| compound | symmetry | system | functional | WF [eV] |
|---|---|---|---|---|
| (100)-oriented Nb₆WRh surface | I4/mmm, No. 139 | thickness t = 11.4 Å | PBEsol | 4.45 |
| (100)-oriented VW surface | P4/nmm, No. 129 | thickness t = 9.2 Å | rev-vdW-DF2 | 4.18 |